Simulation summary

Task: estimate the DFT-r2SCAN result for orthorhombic ordered Ga₀.₅In₀.₅P₀.₅Sb₀.₅ (I2₁2₁2₁).
Answer: calculated energy gap 0.26 eV

Task: estimate the DFT-HSE06 result for tetragonal CaRu₂GeAs (I4mm) (+0.5% biaxial strain in the (100) plane).
Answer: lowest ω_opt(Γ) (< 0 if imaginary) 148.7 cm^-1